Calculated properties

Crystal & Space group & Method & Calculated smallest direct band-gap energy E$_{g}$,dir [eV] & Calculated electronic band gap E$_{g}$ with SOC included [eV] \\
\hline
Cl$_{6}$KPuTl & Cc, #9 & r²SCAN+U & 1.60 & 1.57 \\